Simulation summary

At the PET-OMat-S (machine-learned potential) level, Sb substituting for Te (site 3 of 3) in ZrMoSeTe3 (space group P3m1) (1 in 12) (remark: doubtful: it includes the strain energy of another functional's geometry) shows a substitution energy of 1.09 eV.

According to SG4, a copper dopant on a magnesium site in Zn<sub>3</sub>MgCa<sub>2</sub> (space group P6<sub>3</sub>/mmc) (1 in every 6 substituted) (remark: doubtful: it includes the strain energy of another functional's geometry) has a substitution energy of 0.06 eV.

According to MACE-MPA-0 (machine-learned potential), a copper dopant on a gallium site (site 3 of 5) in SnGa<sub>7</sub>Ba<sub>2</sub> (space group C222) (1 in every 21 substituted) has a substitution energy of 0.46 eV.

According to HSE, an antimony dopant on a vanadium site in VY<sub>2</sub>O<sub>5</sub> (space group C2/c) (1 in every 4 substituted) has a substitution energy of 4.87 eV.

According to OFR2, a cadmium dopant on a silver site (5-fold site) in Al<sub>4</sub>InAg<sub>3</sub>La<sub>2</sub> (space group P-4m2) (1 in every 12 substituted) (remark: doubtful: it includes the strain energy of another functional's geometry) has a substitution energy of 0.20 eV.

According to SevenNet-0 (machine-learned potential), Se substituting for Te in K2TeBr4I2 (space group I4/m) (1 in 4) has a substitution energy of 1.29 eV.

According to GGA-PBEsol, a selenium dopant on an iodine site (next to 1 Bi, 4 I, 4 O and 4 Y) in a sheet of BiYO<sub>2</sub>I<sub>2</sub> (1 in every 8 substituted) has a substitution energy of 2.04 eV.

At the HSE level, a bromine dopant on a sulfur site (site 1 of 2) in Pb<sub>7</sub>S<sub>3</sub>Se<sub>4</sub> (space group C2/m) (1 in every 9 substituted) shows a substitution energy of 0.10 eV.

According to GGA-PBEsol, Sn substituting for Ge in Y5Ge3 (space group P63/mcm) (1 in 12) has a substitution energy of 0.29 eV.

According to BLYP, a magnesium dopant on an antimony site in Cu<sub>2</sub>LiSbSe<sub>4</sub> (space group I-42m) (1 in every 4 substituted) (remark: doubtful: it includes the strain energy of another functional's geometry) has a substitution energy of -1.39 eV.

According to DFT-LDA, a mercury dopant on an indium site in SnInAg<sub>5</sub> (space group C2/c) (1 in every 4 substituted) (remark: doubtful: it includes the strain energy of another functional's geometry) has a substitution energy of 0.19 eV.

According to TM, a calcium dopant on a palladium site in InPd (space group Pm-3m) (1 in every 16 substituted) (remark: doubtful: it includes the strain energy of another functional's geometry) has a substitution energy of 1.52 eV.

At the r²SCAN level, a carbon dopant on a nitrogen site (next to 2 Hf, 2 Ti and 2 Zr) in TiZr<sub>2</sub>HfN<sub>2</sub> (space group Amm2) (1 in every 8 substituted) shows a substitution energy of 1.82 eV.

According to PET-OMat-S (machine-learned potential), Nb substituting for Al in Heusler TiCo2Al (space group Fm-3m) (1 in 8) has a substitution energy of 2.08 eV.

According to PET-OMat-S (machine-learned potential), a copper dopant on a zinc site in ZnY<sub>3</sub>N (space group Pnma) (1 in every 8 substituted) has a substitution energy of 0.50 eV.

At the GGA-PBEsol level, In substituting for Hg in MgHgZn2S4 (space group I-42m) (1 in 4) shows a substitution energy of 0.31 eV.